| crystal | symmetry | system | theory | remark | result |
|---|---|---|---|---|---|
| SnGeS<sub>2</sub>Se<sub>2</sub> | Pm | - | rev-vdW-DF2 | doubtful: the gap is so narrow that the bands may be inverted | average electron effective mass 0.41 m0 |
| zirconium tin sulfide ZrSnS<sub>4</sub> | P2/m | - | PET-MAD-S 1.6+D3(BJ) (machine-learned potential) | - | bulk modulus B<sub>0</sub> 35 GPa |
| magnesium aluminum antimonide Mg<sub>4</sub>AlSb | R-3m | Ag<sub>Mg</sub> (10-fold site), on 1 of 16 sublattice sites | PET-OMat-S (machine-learned potential) | - | substitutional energy -0.11 eV |
| indium gallium aluminum arsenide InGaAlAs<sub>3</sub> | Imm2 | - | PET-OMAD-S+D3(BJ) (machine-learned potential) | - | bulk modulus B<sub>0</sub> 66 GPa |